m-ZrO2, Y–H complex (Y(Zr)–H(i)), charge -1, spin 1/2, about C1 symmetry, nucleus: Zr with 7 O at 2.03 to 2.29 Å, 3.32 Å from the atom with the most spin
functional: HSE06
remark: hardly checked against measurements for such a metal; this charge is never the stable one; much of the isotropic part may be the PAW potential's error; the isotropic part is numerically unsure by about 3 MHz; the orbital term is left out, and may be large; the isotropic part lacks core polarization
principal ⁹¹Zr hyperfine value (smallest in size): 6.08 MHz
principal ⁹¹Zr hyperfine value (middle in size): 9.26 MHz
principal ⁹¹Zr hyperfine value (largest in size): 11.2 MHz

ordered Hf0.5Zr0.5O2 [Pc], F–F complex (FO–FO), polar orthorhombic phase, Hf and Zr in alternate (001) planes, charge +1, spin 1/2, on the O site with 1 Hf and 2 Zr at a mean 2.11 Å and the O site with 2 Hf and 1 Zr at a mean 2.11 Å, about C1 symmetry, nucleus: Zr with 7 O at 2.03 to 2.30 Å, 3.47 Å from the atom with the most spin
functional: HSE06
remark: hardly checked against measurements for such a metal; this charge is never the stable one; much of the isotropic part may be the PAW potential's error; the isotropic part is numerically unsure by about 3 MHz; the orbital term is left out, and may be large; the isotropic part lacks core polarization
principal ⁹¹Zr hyperfine value (smallest in size): -5.78 MHz
principal ⁹¹Zr hyperfine value (middle in size): -7.22 MHz
principal ⁹¹Zr hyperfine value (largest in size): -8.14 MHz